DFT results

Formula	System	Theory	Remark	Result
clean GaN(10-10)	reaction NH3(g) → NH2* + H* (dissociative adsorption; NH2 goes to the Ga atom and H to the N atom) at two top atoms that surface each other across a trough (bare Ga and bare N), 1.32 nm² cell	r2SCAN+rVV10	-	transition-state Bader charge of the reacting Ga atom 1.68 e; transition-state Bader charge of the reacting H atom 0.51 e
adsorbate-free β-Ga2O3(010)	ligand transfer O* + SiF4 → O-SiF3* + F*, which hands F to a top Ga atom (originally bonded to 3 O), 1.37 nm² supercell	r2SCAN+rVV10	the saddle covers only a later part of the step; the surface is metastable, as it has a lower form	transition-state Bader charge of the reacting Ga atom 1.98 e; transition-state Bader charge of the reacting O atom -1.48 e; transition-state Bader charge of the reacting Si atom 3.37 e; transition-state Bader charge of the reacting F atom -0.74 e